DFT results

| formula | system | method | remark | result |
|---|---|---|---|---|
| antiparallel-stacked ZrSe₂ bilayer in the AbC AcB configuration | anion sites in capitals, lowest plane first, at a biaxial strain of +4% | HSE06-D3(BJ) on r2SCAN+rVV10 geometries | not checked against measurements | electrostatic potential step (vacuum above minus below) 21.5 mV |
| parallel bilayer of WS2 on MoS2 midway between AbA BcB and AbA CaC stacking | stacking listed bottom to top, anions in uppercase, layers strained to a common in-plane lattice constant | rev-vdW-DF2 | not checked against measurements | electrostatic potential step (vacuum above minus below) 31.6 mV |
| WSSe/WSe₂ van der Waals bilayer (AbA BcB, upper layer ordered Se-W-S from the interface) | stacking listed bottom to top, anions in uppercase, layers strained to a common in-plane lattice constant | rev-vdW-DF2 | not checked against measurements | electrostatic potential step (vacuum above minus below) -758.6 mV; interlayer shear mode of rigid layers 15.1 cm-1; interlayer breathing mode of rigid layers 26.1 cm-1 |
| bilayer of H-WSTe (Te-W-S from the bottom) on WSe2 in AbA AcA stacking | stacking listed bottom to top, anions in uppercase, layers strained to a common in-plane lattice constant | rev-vdW-DF2 | not checked against measurements | electrostatic potential step (vacuum above minus below) -1340.3 mV |
| bilayer of H-WSTe (Te-W-S from the bottom) on MoSe2 midway between AbA BcB and AbA CaC stacking | stacking listed bottom to top, anions in uppercase, layers strained to a common in-plane lattice constant | optB86b-vdW | not checked against measurements | electrostatic potential step (vacuum above minus below) -1255.2 mV |
| a parallel bilayer of CdBr2 on InSe in AbbA CaB stacking | sites lettered from the bottom, anions in capitals, strained to a common lattice | HSE06-D3(BJ) on r2SCAN+rVV10 geometries | not checked against measurements | electrostatic potential step (vacuum above minus below) 64.2 mV |
| a 4-layer stack of MoS2 in AbA BcB CaC BcB stacking | sites lettered from the bottom, anions in capitals | HSE06-D3(BJ) on r2SCAN+rVV10 geometries | not checked against measurements | electrostatic potential step (vacuum above minus below) -51.3 mV; out-of-plane 2D polarization (positive upward) -0.454 pC/m |
| parallel bilayer of ZrS2 on GaSe in AbbA AbC stacking | stacking listed bottom to top, anions in uppercase, layers strained to a common in-plane lattice constant | HSE06-D3(BJ) on r2SCAN+rVV10 geometries | not checked against measurements | electrostatic potential step (vacuum above minus below) -92.8 mV |
| 2L MoSe₂ (3R, AbA/BcB) | anion sites in capitals, lowest plane first, at a biaxial strain of +1% | rev-vdW-DF2 | not checked against measurements | electrostatic potential step (vacuum above minus below) -58.6 mV; interlayer shear mode of rigid layers 18.2 cm-1; interlayer breathing mode of rigid layers 30.0 cm-1; splitting of the top two valence bands at K 64 meV; mean electrostatic potential at the upper layer's atoms minus the lower's -56.1 mV |
| AbA CbC-stacked heterobilayer of Janus H-MoSTe (S-Mo-Te from bottom to top) on MoSe₂ | stacking listed bottom to top, anions in uppercase, layers strained to a common in-plane lattice constant | optB86b-vdW | not checked against measurements | electrostatic potential step (vacuum above minus below) 1330.8 mV; interlayer shear mode of rigid layers 16.0 cm-1; interlayer breathing mode of rigid layers 27.7 cm-1 |
| bilayer of WSSe (S-W-Se from the bottom) on MoSSe (S-Mo-Se from the bottom) in AbA CbC stacking | stacking listed bottom to top, anions in uppercase, layers strained to a common in-plane lattice constant | rev-vdW-DF2 | not checked against measurements | electrostatic potential step (vacuum above minus below) 1396.9 mV; interlayer shear mode of rigid layers 12.9 cm-1; interlayer breathing mode of rigid layers 27.7 cm-1 |
| a parallel bilayer of HfSe2 on ZrSe2 midway between AbC AbC and AbC BcA stacking | sites lettered from the bottom, anions in capitals, strained to a common lattice | rev-vdW-DF2 | not checked against measurements | electrostatic potential step (vacuum above minus below) 41.1 mV |
| parallel heterobilayer of PtSe₂ on HfSe₂ with AbC BcA stacking | stacking listed bottom to top, anions in uppercase, layers strained to a common in-plane lattice constant | rev-vdW-DF2 | not checked against measurements | electrostatic potential step (vacuum above minus below) -35.1 mV; interlayer shear mode of rigid layers 10.6 cm-1; interlayer breathing mode of rigid layers 26.0 cm-1 |
| antiparallel-stacked SnS₂ bilayer in the AbC AcB configuration | out-of-plane pressure of 8 GPa, stacking labeled bottom to top, anions in uppercase | optB86b-vdW | not checked against measurements | electrostatic potential step (vacuum above minus below) 94.1 mV; interlayer shear mode of rigid layers 43.5 cm-1; interlayer breathing mode of rigid layers 70.7 cm-1; mean electrostatic potential at the upper layer's atoms minus the lower's 93.9 mV |
| parallel bilayer of WSi2N4 on MoSi2N4 in AbBcBbA CaAbAaC stacking | stacking listed bottom to top, anions in uppercase, layers strained to a common in-plane lattice constant | HSE06-D3(BJ) on r2SCAN+rVV10 geometries | not checked against measurements | electrostatic potential step (vacuum above minus below) -127.9 mV |
| antiparallel-stacked HfSe₂ bilayer in the AbC AcB configuration | out-of-plane pressure of 1 GPa, stacking labeled bottom to top, anions in uppercase | optB86b-vdW | not checked against measurements | electrostatic potential step (vacuum above minus below) 91.1 mV; interlayer shear mode of rigid layers 14.2 cm-1; interlayer breathing mode of rigid layers 33.0 cm-1; mean electrostatic potential at the upper layer's atoms minus the lower's 76.2 mV |
| antiparallel bilayer of SnSe2 on GaSe midway between AbbA BaC and AbbA CbA stacking | stacking listed bottom to top, anions in uppercase, layers strained to a common in-plane lattice constant | optB86b-vdW | not checked against measurements | electrostatic potential step (vacuum above minus below) -87.8 mV |
| a 5-layer stack of BN in Ab Bc Ca Ab Bc stacking | sites lettered from the bottom, anions in capitals | HSE06-D3(BJ) on r2SCAN+rVV10 geometries | not checked against measurements | electrostatic potential step (vacuum above minus below) 463.4 mV; out-of-plane 2D polarization (positive upward) 4.103 pC/m |
| bilayer of GaSe-type In2SSe (Se-In-In-S from the bottom) on InSe in AbbA AccA stacking | stacking listed bottom to top, anions in uppercase, layers strained to a common in-plane lattice constant | rev-vdW-DF2 | not checked against measurements | electrostatic potential step (vacuum above minus below) -233.1 mV |
| two-layer MoSe₂/WSSe heterostack (bottom to top: MoSe₂, then S-W-Se, on sites AbA BaB) | stacking listed bottom to top, anions in uppercase, layers strained to a common in-plane lattice constant | rev-vdW-DF2 in Quantum ESPRESSO on VASP's geometries | not checked against measurements; a Janus layer's step is sensitive to this code's pseudopotentials | electrostatic potential step (vacuum above minus below) 595.5 mV |
| antiparallel-stacked SnSe₂ bilayer in the AbC AcB configuration | out-of-plane pressure of 8 GPa, stacking labeled bottom to top, anions in uppercase | optB86b-vdW | not checked against measurements | electrostatic potential step (vacuum above minus below) 72.5 mV; interlayer shear mode of rigid layers 36.2 cm-1; interlayer breathing mode of rigid layers 61.3 cm-1; mean electrostatic potential at the upper layer's atoms minus the lower's 79.6 mV |
| antiparallel bilayer of CdI2-type ZnCl2 on H-MoTe2 in AbA BaC stacking | stacking listed bottom to top, anions in uppercase, layers strained to a common in-plane lattice constant | HSE06-D3(BJ) on r2SCAN+rVV10 geometries | not checked against measurements | electrostatic potential step (vacuum above minus below) 120.4 mV |
| WSe₂(bottom)/MoSe₂(middle)/WSe₂(top) trilayer in AbA BaB AbA registry | stacking listed bottom to top, anions in uppercase, layers strained to a common in-plane lattice constant | HSE06-D3(BJ) on r2SCAN+rVV10 geometries | not checked against measurements | electrostatic potential step (vacuum above minus below) 0.0 mV; out-of-plane 2D polarization (positive upward) 0.000 pC/m |
| bilayer of α-In2Se3-type Ga2Se3 (fourfold side down) in AbBcA BcCaB stacking | atomic planes listed from the bottom, A/B/C for anions and a/b/c for cations | rev-vdW-DF2 | not checked against measurements; rough, as the gap is nearly or fully closed | electrostatic potential step (vacuum above minus below) -1967.0 mV; interlayer shear mode of rigid layers 13.8 cm-1; interlayer breathing mode of rigid layers 22.1 cm-1 |
| 5-layer stack of H-MoTe2 in AbA BcB AbA BcB AbA stacking | atomic planes listed from the bottom, A/B/C for anions and a/b/c for cations | HSE06-D3(BJ) on r2SCAN+rVV10 geometries | not checked against measurements | electrostatic potential step (vacuum above minus below) 0.0 mV; out-of-plane 2D polarization (positive upward) 0.000 pC/m |
| MoSSe/MoSe₂ van der Waals bilayer (AbA BcB, upper layer ordered S-Mo-Se from the interface) | stacking listed bottom to top, anions in uppercase, layers strained to a common in-plane lattice constant | rev-vdW-DF2 in Quantum ESPRESSO on VASP's geometries | not checked against measurements; a Janus layer's step is sensitive to this code's pseudopotentials | electrostatic potential step (vacuum above minus below) 491.4 mV |
| 5-layer stack of WSe2 in AbA CaC BcB AbA BaB stacking | atomic planes listed from the bottom, A/B/C for anions and a/b/c for cations | HSE06-D3(BJ) on r2SCAN+rVV10 geometries | not checked against measurements | electrostatic potential step (vacuum above minus below) 136.8 mV; out-of-plane 2D polarization (positive upward) 1.211 pC/m |
| vdW heterobilayer (top layer PtSe₂, bottom layer SnS₂, 0° twist, AbC AbC stacking) | stacking listed bottom to top, anions in uppercase, layers strained to a common in-plane lattice constant | HSE06-D3(BJ) on r2SCAN+rVV10 geometries | not checked against measurements | electrostatic potential step (vacuum above minus below) -76.9 mV |
| stack of α-In2Se3-type In2S3 (fourfold side down), α-In2Se3-type In2S3 (fourfold side down) and α-In2Se3-type In2S3 (fourfold side up) (bottom to top) in AbBcA BaAcB AcBbA stacking | atomic planes listed from the bottom, A/B/C for anions and a/b/c for cations | LDA | not checked against measurements; rough, as the gap is nearly or fully closed | electrostatic potential step (vacuum above minus below) -1091.0 mV; out-of-plane 2D polarization (positive upward) -9.660 pC/m |
| antiparallel bilayer of CdI2-type CaCl2 on InSe in AbbA AcB stacking | stacking listed bottom to top, anions in uppercase, layers strained to a common in-plane lattice constant | optB86b-vdW | not checked against measurements | electrostatic potential step (vacuum above minus below) 80.6 mV |
| AbC AcB structure of the antiparallel (AP) bilayer with PtSe₂ above HfS₂ | stacking listed bottom to top, anions in uppercase, layers strained to a common in-plane lattice constant | optB86b-vdW | not checked against measurements | electrostatic potential step (vacuum above minus below) -18.4 mV; interlayer shear mode of rigid layers 14.3 cm-1; interlayer breathing mode of rigid layers 28.8 cm-1 |
| 3-layer stack of WSi2N4 in AbBcBbA CaAbAaC AcCbCcA stacking | atomic planes listed from the bottom, A/B/C for anions and a/b/c for cations | HSE06-D3(BJ) on r2SCAN+rVV10 geometries | not checked against measurements | electrostatic potential step (vacuum above minus below) -129.5 mV; out-of-plane 2D polarization (positive upward) -1.147 pC/m |